Compound & Symmetry & Case & Method & Remark & Result \\
\hline
Ta6Mo5Co & Immm & (001) surface, 20.2 Å film & HISS & - & vacuum work function 4.92 eV \\
cubic Ra$_{2}$IrNiO$_{6}$ & Fm$\bar{3}$m & neutral O-site vacancy, cell size N$_{atoms}$ = 30 & DFT (PBEsol) & - & density of states N(E) averaged over approximately E$_{F}$ ± 0.4 eV 0.518 states/eV per atom; spin polarization near E$_{F}$ -33.37 %; cell spin magnetic moment 12.92 Bohr magnetons; maximum spin magnetic moment on a single atom 1.597 Bohr magnetons \\
monoclinic CdZn$_{2}$Se$_{3}$ & Cc & (010) surface, slab thickness = 12.3 Å & Stillinger-Weber (force field) & - & surface energy 0.87 J/m2 \\
Sr3Mg2 & P4/mmm & (101) surface, 12.3 Å film & HSE06 hybrid DFT & - & calculated band gap 0.00 eV \\
YbH2O2Cl & P21/m & (010) surface, 5.3 Å film & SOGGA & doubtful: it includes the strain energy of another functional's geometry & surface energy 0.63 J/m2 \\
SrScAgTe3 & Cmcm & - & r2SCAN meta-GGA & - & direction-averaged hole mass m$_{h}$ (harmonic mean) 0.306 m_e \\
Hf2Al & I4/mcm & (100) surface, 6.8 Å film & DFT (PBEsol) & - & density of states N(E) averaged over approximately E$_{F}$ ± 0.2 eV 0.862 states/eV per atom \\
monoclinic ordered GaSe$_{0.75}$S$_{0.25}$ & C2/m & nanosheet, number of layers: 2 & DFT-LDA & - & electron affinity 4.22 eV \\